Q: What does PET-MAD, on structures that it relaxed and DFT didn't give for the (001) surface plane of epsilon1-Cu3Ge in Pmmn (remark: on (001), with the saddle 0.05 eV below the gas)?
A: The activation energy for dissociative chemisorption of H2S(g) (ML potential energies and geometries) is 0.00 eV.